First-principles data

crystal, symmetry, functional, formation energy [eV/atom]
orthorhombic YBi2O2Cl5, #63, HSE06+D3, -1.78
monoclinic CaBi2S4, #12, r2SCAN+rVV10, -1.01